GaPO4 in I-4 / WC (remark: doubtful) / mh* (harmonic average over directions): 4.620 mₑ
ZnMg6O7 in R-3m, No. 166 / PBEsol / volume per atom: 9.4 Å³ per atom
ScAlN2 in Cm / r2SCAN0 / theoretical E_gap: 4.91 eV
K2BaS2 in P-3m1, No. 164, +1% uniaxial strain along [11-20] / B3PW91 / theoretical E_gap: 4.22 eV
KVSe2 in R3m / PBEsol / ΔEf: -0.87 eV atom⁻¹
Zr2HfSe6 in C2/m, No. 12 / PBE+D3(BJ) / d_min(Hf–first shell): 2.664 Å / longest Hf–neighbour distance in the first coordination sphere: 2.669 Å
Ti2Nb2CN3 in I4/mmm, +1.2% shear strain between [110] and [001] / PET-MAD-S 1.6 (machine-learned potential) / ΔE vs. the undeformed cell: 0.408 meV per atom / shear stress σs: 1.068 GPa
Co4RuSi10 in R-3m, No. 166 / PET-OMat-S (machine-learned potential) / Voigt–Reuss–Hill shear modulus: 64.09 GPa / aggregate Young's modulus Y (VRH): 169.9 GPa / elastic tensor component C11: 242.1 GPa / elastic tensor component C12: 111.8 GPa / elastic tensor component C13: 125.1 GPa / elastic tensor component C33: 253.4 GPa
Ni2Pt3CoSi3 in P3m1, No. 156 / LDA / density of electronic states g(E) within roughly 0.2 eV on either side of the Fermi level: 0.455 states/eV per atom
ordered Hg0.5Cd0.5Te in P6_3mc, No. 186 / PBE / mass per unit volume: 6.443 g/cm^3 / average nearest-neighbour interatomic distance: 2.872 Å / lattice parameter along the a axis: 4.695 Å / unit-cell parameter c: 15.34 Å / mean distance between the cadmium site and the 4 closest atoms: 2.870 Å
ordered Zr0.5Ti0.5O2 in P-4m2, No. 115 / PBEsol / volume per atom: 10.4 Å³ per atom
AlB3N4 in C2/m, at 4 GPa / HSE06@PBE / theoretical E_gap: 3.24 eV